Computed values

trigonal Pd2NiSb6 in P-31m by DFT (PBEsol) → B_0 93 GPa
Ga2AsSb in I-42d, (110) surface, 6.3 Å film by DFT (PBEsol) → surface energy 0.64 J m-2
(110) monoclinic Mn2Fe3Co2 surface in C2/m, 7.6 Å film by HSE06 hybrid DFT → calculated E_g 0.00 eV
tetragonal SrPd2ZnGa in I-4m2, neutral missing Sr atom, 25-atom cell, from the pure elements by r2SCAN+SOC (remark: doubtful: it includes the strain energy of another functional's geometry) → E_form 3.55 eV
tetragonal Fe5B2Si in I4/mcm, Pt on the Si site, 1 in 4 by r2SCAN meta-GGA → ΔE_sub 1.88 eV
Sn2Si4C3Ge3 in P1, neutral Si-on-Sn antisite (next to 1 C), 24-atom cell by r2SCAN meta-GGA → density of states within about 0.4 eV of the Fermi energy 0.138 states/eV per atom
CrIr in Pmma, (100) surface, 10.4 Å film by DFT (PBEsol) → mean nearest-neighbour distance 2.475 angstrom, film thickness measured between the outermost atomic centers 8.267 angstrom, separation of the closest pair of atoms 2.421 angstrom
Cu4Ga3AlSe8 in P1, neutral Se vacancy (site 4 of 8), 32-atom cell by DFT-LDA → calculated maximum gap around the Fermi energy 0.648 eV, calculated gap between the highest occupied and lowest unoccupied levels 0.648 eV
(110) tetragonal Ta8Cr surface in I4/mmm, 6.9 Å film by HSE06 hybrid DFT (remark: doubtful: it includes the strain energy of another functional's geometry) → surface energy 2.60 J m-2
L12 PtCu3, Sc on the Pt site, 1 in 8 by HSE06 hybrid DFT → density of states within about 0.4 eV of the Fermi energy 0.244 states/eV per atom
(010) monoclinic SiGe surface in P21/m, 5.9 Å film, hydrogen-capped by HSE06 hybrid DFT → calculated E_g 2.11 eV; vs experiment: Si0.5Ge0.5 (alloy, amorphous): optical gap 1.45 eV (film, hydrogenated a-Si,Ge:H, about 50 at.% Ge, glow discharge, Tauc plot)
hexagonal YAgAl in P-6m2 by DFT (PBEsol) → softest optical mode frequency at q = 0 (negative if unstable) 69.40 1/cm
cubic Cs2KRhF6 in Fm-3m by r2SCAN meta-GGA → average volume per atom 18.6 A^3/atom
orthorhombic Sc3S4 in Cmmm, Hf on the Sc site (site 2 of 2), 1 in 12 by r2SCAN meta-GGA → density of states within about 0.4 eV of the Fermi energy 0.311 states/eV per atom
(110) tetragonal Ti2WNi surface in P4/mmm, 4.4 Å film by r2SCAN+rVV10 → surface energy 2.59 J m-2
CaMg6In4 in P-6m2 by DFT (PBEsol) → density of states within about 0.4 eV of the Fermi energy 0.377 states/eV per atom
trigonal Co2Ni2Cu in P-3m1 by HSE06 hybrid DFT → calculated E_g 0.00 eV
orthorhombic Pd4Hg3 in Immm by SevenNet-l3i5 (machine-learned potential) → B_0 120 GPa
trigonal TiMoS2Se2 in P3m1 by HSE06+D3(BJ) → density of states within about 0.4 eV of the Fermi energy 0.155 states/eV per atom
(100) monoclinic GaAl2N3 surface in C2/m, 12.3 Å film by CHGNet 0.3.0 (machine-learned potential) → surface energy 0.26 J m-2
hexagonal Ca2RhIn3 in P63/mmc, neutral missing Rh atom, 36-atom cell by BEEF-vdW → density of states within about 0.4 eV of the Fermi energy 0.532 states/eV per atom
monoclinic Hf5S6Se4 in C2/m by r2SCAN+D3(BJ) → unit cell dimension a 13.65 angstrom, b-axis length 3.683 angstrom, c-axis length 14.16 angstrom
tetragonal Sr2Pd3AuGa4 in P-4m2, Li on the Ga site (site 1 of 3), 1 in 16 by N12 → density of states within about 0.4 eV of the Fermi energy 0.495 states/eV per atom
tetragonal SrAg6As2 in P4/mmm, In on the Ag site (site 1 of 3), 1 in 24 by MVS → density of states within about 0.4 eV of the Fermi energy 0.298 states/eV per atom
cubic Ti6CSb2 in Fm-3m by DFT (PBEsol) → unit cell dimension a 8.271 angstrom, crystal density 6.370 g/cc, mean nearest-neighbour distance 2.291 angstrom, separation of the closest pair of atoms 2.110 angstrom
monoclinic MgZn7O8 in C2, neutral missing O atom (site 2 of 4), 32-atom cell, from the pure elements by HSE06 hybrid DFT (remark: doubtful: it includes the strain energy of another functional's geometry) → E_form 3.96 eV
rhombohedral Pd3AuBi2Sb6 in R-3, P on the Bi site, 1 in 8 by mBEEF (remark: doubtful: it includes the strain energy of another functional's geometry) → ΔE_sub 0.23 eV
tetragonal Ru6NiCu2Al5 in P4mm by PBEsol+SOC → density of states within about 0.4 eV of the Fermi energy 0.918 states/eV per atom
(100) tetragonal TbTiSi surface in P4/nmm, 6.0 Å film by DFT (PBEsol) → surface energy 1.73 J m-2
tetragonal Sr2Zn3Al4Si in P-4m2, neutral missing Al atom (site 1 of 3), 30-atom cell, from the pure elements by AM05 (remark: doubtful: it includes the strain energy of another functional's geometry) → E_form 1.94 eV
(100) tetragonal CeSF surface in P4/nmm, 13.6 Å film by DFT (PBEsol) → vacuum work function 3.76 eV
trigonal La2Ir in P-3m1, neutral La self-interstitial, 27-atom cell by HSE12 → density of states within about 0.4 eV of the Fermi energy 0.670 states/eV per atom